{"formula": "a-InGaZnO4", "case": "In atom (bonded to 5 O; 3.20 Å from the defect) at interstitial H (charge -1; as H on metal; nearest metals Zn at 1.6 Å, Zn at 1.7 Å, In at 3.2 Å, In at 3.2 Å and Ga at 3.3 Å)", "xc": "r2SCAN meta-GGA", "remark": "such values missed their lab check, which had only other elements; a learned potential made the glass; usually not the lowest form at this charge", "C_Q (e²qQ/h) of ¹¹⁵In [MHz]": -143, "electric-field-gradient (EFG) asymmetry η": 0.11}